First-principles data

At the DFT (LDA) level, MnCo$_{2}$B$_{4}$ [No. 71] (spins up-down-up-down) shows a total magnetic moment per atom of 0.00 μB per atom.
According to DFT-r2SCAN, La$_{2}$Rh$_{4}$CoBi$_{3}$ [No. 115] has a total magnetic moment per atom of 0.25 μB per atom.
According to DFT (LDA), Na$_{2}$FeBr$_{4}$ [No. 65] (spins parallel) has a total magnetic moment per atom of 0.57 μB per atom.
At the DFT-PBEsol level, TiAg [No. 227] (remark: doubtful: the cell isn't fully relaxed) shows a total magnetic moment per atom of 0.00 μB per atom.
At the rev-vdW-DF2 level, MoReS4 [P-6m2] shows a total magnetic moment per atom of 0.05 μB per atom.
According to M06-SX, CrAsSe [No. 29] (spins up-down-up-down) has a total magnetic moment per atom of 0.00 μB per atom.
At the DFT (LDA) level, RuAgCo [No. 25] (on the lattice of RuIrCo) shows a total magnetic moment per atom of 0.53 μB per atom.
At the DFT-PBEsol level, Mn$_{3}$Co$_{2}$PtNi$_{2}$ [No. 42] (+1.2% biaxial strain in the (001) plane) (remark: doubtful) shows a total magnetic moment per atom of 0.00 μB per atom.
According to r²SCAN+SOC, PuAl3 [Pm-3m] (+3% biaxial strain in the (001) plane) has a total magnetic moment per atom of 0.00 μB per atom.
At the LAK level, Ca4Co3Ir3Pb2 [R-3m] shows a total magnetic moment per atom of 0.43 μB per atom.
According to DFT-HSE06, MnPbSb$_{2}$O$_{8}$ [No. 65] (on the lattice of MnSnSb2O8) has a total magnetic moment per atom of 0.42 μB per atom.
According to DFT-r2SCAN, Rb$_{2}$LiNiF$_{6}$ [No. 225] (spins alternating (001) planes) has a total magnetic moment per atom of 0.00 μB per atom.